DFT results

Task: estimate the PW6B95-D3(BJ)//ωB97X-D3(BJ) result for the reactant complex of the gas-phase reaction Mo(cyclo[CH2CHCHCHCHCHCH])(CO)2 + SiH3NHSiH3 → MoH(cyclo[CH2CHCHCHCHCHCH])(N(SiH3)2)(CO)2 (singlet; second reactant: a molecular model of an imide bridge; surface modeled: silicon nitride) (remark: not checked against measurements).
Answer: H − H(separated reactants) at 298 K -109.7 kJ/mol

Q: What does r²SCAN-D4//ωB97X-D3(BJ) give for the reactant-side complex (gas-phase silylation, InF3 + Si2H6 → In(SiH3)F2 + SiH3F) (singlet) (remark: not checked against measurements)?
A: The H − H(separated reactants) at 298 K is -42.2 kJ/mol.

Task: estimate the ωB97M-V//ωB97X-D3(BJ) result for the reactant complex for MoCl5 + SiH3NHSiH3 → Mo(N(SiH3)2)Cl4 + HCl in the gas phase (doublet; second reactant: a molecular model of an imide bridge; surface modeled: silicon nitride) (remark: not checked against measurements).
Answer: H − H(separated reactants) at 298 K -63.2 kJ/mol

Q: What does ωB97M-V//ωB97X-D3(BJ) (ωB97X-V for some structures) give for the gas-phase adduct of Ni(PF3)3 with HI preceding oxidative addition to form NiHI(PF3)3 (singlet) (remark: not checked against measurements)?
A: The H − H(separated reactants) at 298 K is -58.9 kJ/mol.

Q: What does PBE0-D3(BJ)//ωB97X-D3(BJ) give for the gas-phase adduct of RhCl(PF3) with NH3 preceding oxidative addition to form RhH(NH2)Cl(PF3) (triplet) (remark: not checked against measurements)?
A: The H − H(separated reactants) at 298 K is -92.7 kJ/mol.

Task: estimate the PW6B95-D3(BJ)//ωB97X-D3(BJ) result for the product complex of the gas-phase ligand exchange TiCpCl3 + BH3 → TiHCpCl2 + BH2Cl (singlet) (remark: not checked against measurements).
Answer: H − H(separated reactants) at 298 K -70.7 kJ/mol

Task: estimate the ωB97M-V//ωB97X-D3(BJ) result for the encounter complex for gas-phase conversion of AlH(CH3)2 and SiH2I2 into Al(CH3)2I and SiH3I by ligand exchange (singlet) (remark: not checked against measurements).
Answer: H − H(separated reactants) at 298 K -30.3 kJ/mol

Task: estimate the r²SCAN-D4//ωB97X-D3(BJ) result for the post-reactive complex for Al(CH3)3 + BH3 → AlH(CH3)2 + BH2CH3 (ligand exchange, gas phase) (singlet) (remark: not checked against measurements).
Answer: H − H(separated reactants) at 298 K -171.1 kJ/mol

Task: estimate the ωB97M-V//ωB97X-D3(BJ) result for the reactant complex of the gas-phase oxidative addition Co(CO)2(NO) + HCl → CoHCl(CO)2(NO) (singlet) (remark: not checked against measurements; spin-contaminated).
Answer: H − H(separated reactants) at 298 K -4.3 kJ/mol

Task: estimate the PBE0-D3(BJ)//ωB97X-D3(BJ) result for the initial complex formed between BBr3 and SiH2 in the gas phase en route to the insertion product BBr2SiH2Br (singlet) (remark: not checked against measurements).
Answer: H − H(separated reactants) at 298 K -112.1 kJ/mol

Task: estimate the PBE0-D3(BJ)//ωB97X-D3(BJ) result for the product-side complex along the gas-phase abstraction path from IrCl3 + SiH3 to IrCl2 + SiH3Cl (quartet) (remark: not checked against measurements; strong spin-orbit coupling is left out).
Answer: H − H(separated reactants) at 298 K -217.8 kJ/mol

Q: What does ωB97M-V//ωB97X-D3(BJ) give for the reactant complex of the gas-phase reaction HfCpCl3 + SiH3OH → Hf(OSiH3)Cl3 + CpH (singlet; second reactant: a molecular model of a lone silanol, in its smallest model; surface modeled: silica) (remark: not checked against measurements)?
A: The H − H(separated reactants) at 298 K is -48.3 kJ/mol.

Q: What does PBE0-D3(BJ)//ωB97X-D3(BJ) give for the reactant complex of the gas-phase reaction Al(CH3CH(CH3)O)(CH3)2 + SiH(OSiH3)3 → Al(Si(OSiH3)3)(CH3CH(CH3)O)(CH3) + CH4 (singlet; second reactant: a molecular model of a hydride; surface modeled: silica) (remark: not checked against measurements)?
A: The H − H(separated reactants) at 298 K is -98.4 kJ/mol.

Q: What does PBE0-D3(BJ)//ωB97X-D3(BJ) give for the Al(CH3)3···cyclo[OSiH2OSiH2OSiH2OSiH2] reactant complex leading to Al(OSiH2OSiH2OSiH2OSiH2CH3)(CH3)2 in the gas phase (singlet; second reactant: a molecular model of a siloxane ring of four Si; surface modeled: silica) (remark: not checked against measurements)?
A: The H − H(separated reactants) at 298 K is -58.1 kJ/mol.

Q: What does ωB97M-V//ωB97X-D3(BJ) give for the entrance-channel complex of the gas-phase CrO2Cl2 + H → CrO2Cl + HCl abstraction (doublet) (remark: not checked against measurements)?
A: The H − H(separated reactants) at 298 K is 1.0 kJ/mol.

Task: estimate the r²SCAN-D4//ωB97X-D3(BJ) result for the product complex of the gas-phase protolysis Nb((CH3)3CN)(N(CH3)2)3 + HCl → Nb((CH3)3CN)(N(CH3)2)2Cl + HN(CH3)2 (singlet) (remark: not checked against measurements).
Answer: H − H(separated reactants) at 298 K -154.4 kJ/mol

Task: estimate the PBE0-D3(BJ)//ωB97X-D3(BJ) result for the reactant complex of the gas-phase protolysis ScBr3 + HI → ScBr2I + HBr (singlet) (remark: not checked against measurements).
Answer: H − H(separated reactants) at 298 K -59.1 kJ/mol

Task: estimate the r²SCAN-D4//ωB97X-D3(BJ) result for the reactant complex of the gas-phase reaction Hf(N(CH3)2)3Cp + SiH3OH → Hf(N(CH3)2)2(OSiH3)Cp + HN(CH3)2 (singlet; second reactant: a molecular model of a lone silanol, in its smallest model; surface modeled: silica) (remark: not checked against measurements).
Answer: H − H(separated reactants) at 298 K -51.2 kJ/mol

Task: estimate the r²SCAN-D4//ωB97X-D3(BJ) result for an intermediate of the gas-phase ligand exchange TiBr4 + Al(CH3)2Cl → TiBr3Cl + Al(CH3)2Br (singlet, with both the old and the new bonds) (remark: not checked against measurements).
Answer: H − H(separated reactants) at 298 K -41.7 kJ/mol

Task: estimate the ωB97M-V//ωB97X-D3(BJ) result for the reactant complex of the gas-phase protolysis Ir(MeCp)(chd) + HCOOH → Ir(HCOO)(chd) + MeCpH (singlet; MeCpH: 1-methylcyclopentadiene, chd: 1,3-cyclohexadiene) (remark: not checked against measurements).
Answer: H − H(separated reactants) at 298 K -30.4 kJ/mol

Task: estimate the ωB97M-V//ωB97X-D3(BJ) result for an intermediate formed when TaBr5 undergoes gas-phase ligand exchange with BH3 to yield TaHBr4 and BH2Br (singlet, with both the old and the new bonds) (remark: not checked against measurements).
Answer: H − H(separated reactants) at 298 K -75.5 kJ/mol

Q: What does PBE0-D3(BJ)//ωB97X-D3(BJ) give for the reactant complex of the gas-phase reaction Ru(tmm)(CO)2 + HOSiH2OSiH2OH → RuH(OSiH2OSiH2OH)(tmm)(CO)2 (singlet; second reactant: a molecular model of a pair of neighbouring silanols; surface modeled: silica; tmm: trimethylenemethane) (remark: not checked against measurements)?
A: The H − H(separated reactants) at 298 K is -129.5 kJ/mol.

Q: What does ωB97M-V//ωB97X-D3(BJ) give for the post-reactive complex for TiBr4 + Al(CH3)3 → Ti(CH3)Br3 + Al(CH3)2Br (ligand exchange, gas phase) (singlet) (remark: not checked against measurements)?
A: The H − H(separated reactants) at 298 K is -77.6 kJ/mol.

Task: estimate the r²SCAN-D4//ωB97X-D3(BJ) result for the reactant complex of the gas-phase protolysis Ga(C2H5)3 + N2H4 → Ga(NH2NH)(C2H5)2 + C2H6 (singlet) (remark: not checked against measurements).
Answer: H − H(separated reactants) at 298 K -81.8 kJ/mol

Task: estimate the PBE0-D3(BJ)//ωB97X-D3(BJ) result for the reactant complex (RC) for Al(CH3)2Cl + (CH3)2NNH2 → Al(CH3N(CH3)NH)(CH3)2 + HCl (protolysis, gas phase) (singlet) (remark: not checked against measurements).
Answer: H − H(separated reactants) at 298 K -129.7 kJ/mol

Task: estimate the PW6B95-D3(BJ)//ωB97X-D3(BJ) result for the reactant complex of the gas-phase ligand exchange Pt(MeCp)(CH3)3 + AlH3 → PtH(MeCp)(CH3)2 + AlH2(CH3) (singlet) (remark: not checked against measurements).
Answer: H − H(separated reactants) at 298 K -74.7 kJ/mol

Task: estimate the PW6B95-D3(BJ)//ωB97X-D3(BJ) result for the reactant complex of the gas-phase reaction Hf(CH3O)3Cp + SiF(OH)(OSiH3)2 → Hf(OSiF(OSiH3)2)(CH3O)2Cp + CH3OH (singlet; second reactant: a molecular model of a silanol beside a fluoride; surface modeled: silica) (remark: not checked against measurements).
Answer: H − H(separated reactants) at 298 K -61.9 kJ/mol

Task: estimate the r²SCAN-D4//ωB97X-D3(BJ) result for an intermediate of the gas-phase oxidative addition Ni(PF3)3 + HI → NiHI(PF3)3 (singlet, with both the old and the new bonds) (remark: not checked against measurements).
Answer: H − H(separated reactants) at 298 K -85.0 kJ/mol

Q: What does PBE0-D3(BJ)//ωB97X-D3(BJ) give for the prereaction complex for gas-phase formation of Ta(OOH)Cl4 and HCl from TaCl5 and H2O2 by protonolysis (singlet) (remark: not checked against measurements)?
A: The H − H(separated reactants) at 298 K is -62.7 kJ/mol.

Q: What does PBE0-D3(BJ)//ωB97X-D3(BJ) give for the reactant complex of the gas-phase oxidative addition RhCl(PF3) + SiH2Cl2 → Rh(SiH2Cl)Cl2(PF3) (triplet) (remark: not checked against measurements)?
A: The H − H(separated reactants) at 298 K is -72.1 kJ/mol.

Task: estimate the ωB97M-V//ωB97X-D3(BJ) result for the post-reaction complex for the gas-phase silyl transfer RhCl(CO)2 + Si2H6 → Rh(SiH3)(CO)2 + SiH3Cl (singlet) (remark: not checked against measurements).
Answer: H − H(separated reactants) at 298 K -145.0 kJ/mol

Q: What does PBE0-D3(BJ)//ωB97X-D3(BJ) give for the product-side complex along the gas-phase abstraction path from WCl5 + SiCl3 to WCl4 + SiCl4 (triplet) (remark: not checked against measurements; strong spin-orbit coupling is left out)?
A: The H − H(separated reactants) at 298 K is -200.7 kJ/mol.